Task: estimate the PBEsol ΔSCF on r²SCAN+rVV10 geometries result for a surface Al atom (bonded to H and 3 N; 0.1 Å above the adsorbate-free surface's top heavy atom; one of 2 alike) beside reacted trisilylamine (split into H7NSi3 (on N) and 2 × H (on Al)) on bare AlN(10-10) surface (coverage 1.08 per nm²) (remark: its lab check passed, but had no case like this; its calibration, in a metal, may not carry over; other products may be lower).
Answer: core-level Al 2p3/2 binding energy (from the vacuum level of the adsorbate-free surface, calibrated to one measured line) 77.83 eV

Task: estimate the r²SCAN ΔSCF on r²SCAN+rVV10 geometries result for a surface Al atom (bonded to 5 O, and to N of the adsorbate; 1.6 Å below the adsorbate-free surface's top heavy atom) beside intact adsorbed pyridine on OH-terminated α-Al2O3(1-102) with terminal and bridging OH densities of 4.1 and 4.1 nm⁻², respectively (coverage 0.82 per nm²) (remark: its calibration, in a metal, may not carry over).
Answer: core-level Al 2p3/2 binding energy (from the vacuum level of the adsorbate-free surface, calibrated to one measured line) 79.07 eV